Relaxed structures from a DFT study of these cases:
- the sublimation V2(OiPr)8(s) → V2(OiPr)8(g); molecular crystal
- the sublimation 1/2 V2(OiPr)8(s) → VC12H28O4(g); molecular crystal
- gaseous V2(OiPr)8 in the saturated vapor over solid V2(OiPr)8; molecular crystal
- gaseous VC12H28O4 in the saturated vapor over solid V2(OiPr)8; molecular crystal
- gaseous VC12H28O4, the monomer of V2(OiPr)8

They can include metastable forms, forms that only their symmetry keeps from distorting, and reference structures, such as a clean host or a free molecule. Many lattices were held, and may come from another functional.

The crystal (VC12H28O4, net moment 2 μB), relaxed in rev-vdW-DF2 with the lattice free:
{"group": "P-1", "cell": {"a": 9.449, "b": 9.527, "c": 9.844, "alpha": 109.08, "beta": 103.24, "gamma": 98.51}, "sites": [["C", "2i", 0.046, 0.267, 0.4604], ["C", "2i", 0.1184, 0.6606, 0.1645], ["C", "2i", 0.197, 0.0715, 0.477], ["C", "2i", 0.2013, 0.235, 0.487], ["C", "2i", 0.2132, 0.0351, 0.0322], ["C", "2i", 0.2225, 0.1984, 0.0367], ["C", "2i", 0.2235, 0.2052, 0.8843], ["C", "2i", 0.2636, 0.6079, 0.1838], ["C", "2i", 0.2917, 0.6283, 0.7731], ["C", "2i", 0.3213, 0.6473, 0.6333], ["C", "2i", 0.3848, 0.814, 0.6596], ["C", "2i", 0.4004, 0.736, 0.2201], ["H", "2i", 0.0043, 0.7435, 0.4517], ["H", "2i", 0.0224, 0.5666, 0.1419], ["H", "2i", 0.0282, 0.8152, 0.65], ["H", "2i", 0.0519, 0.3833, 0.4603], ["H", "2i", 0.0987, 0.7014, 0.0706], ["H", "2i", 0.1089, 0.9569, 0.9478], ["H", "2i", 0.1189, 0.1318, 0.7973], ["H", "2i", 0.124, 0.2363, 0.0664], ["H", "2i", 0.125, 0.7553, 0.2682], ["H", "2i", 0.1261, 0.9909, 0.3647], ["H", "2i", 0.1507, 0.0478, 0.5623], ["H", "2i", 0.2152, 0.6993, 0.8101], ["H", "2i", 0.2152, 0.0306, 0.1428], ["H", "2i", 0.2157, 0.6044, 0.5402], ["H", "2i", 0.2339, 0.3226, 0.8863], ["H", "2i", 0.2381, 0.5087, 0.7497], ["H", "2i", 0.2576, 0.5126, 0.0797], ["H", "2i", 0.2752, 0.3161, 0.5986], ["H", "2i", 0.3023, 0.8812, 0.6852], ["H", "2i", 0.3091, 0.9952, 0.0003], ["H", "2i", 0.3103, 0.0513, 0.494], ["H", "2i", 0.3187, 0.1639, 0.8524], ["H", "2i", 0.391, 0.7792, 0.1281], ["H", "2i", 0.3973, 0.6647, 0.8647], ["H", "2i", 0.4089, 0.822, 0.5578], ["H", "2i", 0.4108, 0.8322, 0.3244], ["H", "2i", 0.4885, 0.8636, 0.7544], ["H", "2i", 0.4969, 0.3062, 0.7651], ["O", "2i", 0.2649, 0.2563, 0.375], ["O", "2i", 0.2787, 0.5509, 0.3028], ["O", "2i", 0.3568, 0.2983, 0.1492], ["O", "2i", 0.4193, 0.5524, 0.5779], ["V", "2i", 0.3691, 0.4103, 0.3445]]}

A free molecule (24 C, 56 H, 8 O and 2 V atoms, net moment 2 μB), relaxed in rev-vdW-DF2:
90
pbc="F F F"
H -3.733 -0.462 -2.813
H -4.501 -1.948 -2.179
H -4.339 -1.711 -3.943
H -1.645 -4.246 -3.03
H -3.092 -4.003 -4.048
H -3.257 -4.152 -2.275
H -3.408 2.524 -1.005
H -3.709 2.341 -2.754
H -2.971 3.844 -2.127
H -0.083 1.896 -3.698
H -0.968 3.444 -3.796
H -1.75 1.928 -4.335
H 0.4 -3.524 -0.949
H 2.124 -3.039 -1.01
H 1.559 -4.459 -1.937
H 1.948 -1.73 -4.562
H 2.455 -3.393 -4.152
H 3.059 -2.011 -3.193
H 3.733 0.462 2.813
H 4.501 1.948 2.179
H 4.339 1.711 3.943
H 1.645 4.246 3.03
H 3.092 4.003 4.048
H 3.257 4.152 2.275
H 3.408 -2.524 1.005
H 3.709 -2.341 2.754
H 2.971 -3.844 2.127
H 0.083 -1.896 3.698
H 0.968 -3.444 3.796
H 1.75 -1.928 4.335
H -0.4 3.524 0.949
H -2.124 3.039 1.01
H -1.559 4.459 1.937
H -1.948 1.73 4.562
H -2.455 3.393 4.152
H -3.059 2.011 3.193
H -2.978 0.516 1.059
H -3.925 -0.835 1.743
H -3.46 -0.857 0.016
H -1.047 -3.311 1.631
H -2.229 -3.124 0.301
H -2.777 -3.138 2.006
H 2.978 -0.516 -1.059
H 3.925 0.835 -1.743
H 3.46 0.857 -0.016
H 1.047 3.311 -1.631
H 2.229 3.124 -0.301
H 2.777 3.138 -2.006
H -1.86 -1.837 -3.754
H -0.936 2.577 -1.436
H 0.135 -2.954 -3.352
H 1.86 1.837 3.754
H 0.936 -2.577 1.436
H -0.135 2.954 3.352
H -1.571 -0.999 2.427
H 1.571 0.999 -2.427
O -1.857 -1.956 -1.677
O -1.724 0.742 -1.928
O 0.642 -1.228 -2.345
O 1.857 1.956 1.677
O 1.724 -0.742 1.928
O -0.642 1.228 2.345
O -0.736 -0.816 0.575
O 0.736 0.816 -0.575
C -3.85 -1.543 -2.97
C -2.625 -3.75 -3.083
C -3.012 2.75 -2.006
C -1.071 2.367 -3.587
C 1.286 -3.446 -1.598
C 2.187 -2.411 -3.732
C 3.85 1.543 2.97
C 2.625 3.75 3.083
C 3.012 -2.75 2.006
C 1.071 -2.367 3.587
C -1.286 3.446 1.598
C -2.187 2.411 3.732
C -3.131 -0.572 1.025
C -1.977 -2.81 1.323
C 3.131 0.572 -1.025
C 1.977 2.81 -1.323
C -2.489 -2.238 -2.93
C -1.625 2.142 -2.184
C 0.994 -2.541 -2.79
C 2.489 2.238 2.93
C 1.625 -2.142 2.184
C -0.994 2.541 2.79
C -1.841 -1.294 1.399
C 1.841 1.294 -1.399
V -0.696 -0.589 -1.318
V 0.696 0.589 1.318

A free molecule (12 C, 28 H, 4 O and 1 V atoms, net moment 1 μB), relaxed in rev-vdW-DF2:
45
pbc="F F F"
H 2.533 -1.99 -0.099
H 3.523 -1.105 -1.298
H 2.944 -2.757 -1.66
H 0.636 -0.471 -3.669
H 1.792 -1.822 -3.84
H 2.381 -0.184 -3.428
H 0.721 -0.892 4.104
H 0.989 -2.571 3.559
H -0.433 -2.174 4.57
H -1.852 -2.542 1.051
H -2 -3.177 2.714
H -0.553 -3.564 1.738
H -2.884 2.16 -0.077
H -4.127 0.916 -0.399
H -3.825 2.209 -1.596
H -2.091 -0.868 -3.053
H -3.351 0.349 -3.404
H -3.64 -0.91 -2.167
H 1.832 1.485 2.768
H 2.916 2.76 2.141
H 2.587 1.306 1.158
H 0.437 3.936 -0.508
H 1.714 2.72 -0.804
H 2.089 4.212 0.11
H 0.58 -1.928 -1.647
H -1.344 -0.756 2.714
H -1.52 1.309 -1.984
H 0.536 3.468 1.939
O 1.097 0.013 -1.106
O 0.314 -1.041 1.493
O -1.681 -0.169 -0.528
O -0.117 1.803 0.967
C 2.682 -1.805 -1.173
C 1.564 -0.906 -3.272
C 0.22 -1.809 3.762
C -1.294 -2.781 1.968
C -3.348 1.543 -0.86
C -2.88 -0.246 -2.606
C 2.141 2.028 1.863
C 1.32 3.445 -0.074
C 1.419 -1.217 -1.788
C -0.588 -1.539 2.499
C -2.3 0.663 -1.53
C 0.95 2.733 1.222
V -0.091 0.167 0.229

A free molecule (12 C, 28 H, 4 O and 1 V atoms, net moment 1 μB), relaxed in rev-vdW-DF2:
45
pbc="F F F"
H 0.741 -3.592 1.291
H 2.369 -3.33 1.983
H 2.072 -3.014 0.251
H 0.372 -0.332 3.185
H 1.325 -1.732 3.748
H -0.292 -1.985 3.03
H 2.055 -1.296 -1.602
H 3.56 -0.655 -0.885
H 3.442 -0.893 -2.652
H 4.052 1.614 -3.029
H 4.183 1.819 -1.257
H 3.081 2.863 -2.197
H -2.932 1.881 0.214
H -2.592 3.37 1.138
H -3.815 2.21 1.734
H -0.756 1.638 3.943
H -2.478 2.106 3.991
H -1.261 3.23 3.316
H -3.51 -0.561 -0.643
H -3.681 -1.634 -2.058
H -3.564 0.136 -2.287
H -0.115 -1.128 -3.261
H -1.521 -0.202 -3.86
H -1.642 -1.973 -3.634
H 2.155 -0.871 1.535
H 1.672 0.882 -2.77
H -2.026 0.505 2.112
H -1.329 -1.654 -1.151
O 0.31 -1.065 0.592
O 1.625 1.239 -0.744
O -0.51 1.671 1.3
O -1.107 0.403 -1.304
C 1.635 -2.948 1.257
C 0.627 -1.381 2.973
C 2.884 -0.589 -1.753
C 3.489 1.846 -2.112
C -2.842 2.301 1.225
C -1.55 2.171 3.402
C -3.202 -0.715 -1.688
C -1.212 -1.046 -3.223
C 1.25 -1.511 1.587
C 2.366 0.837 -1.907
C -1.758 1.578 2.014
C -1.685 -0.824 -1.791
V 0.116 0.631 -0.01
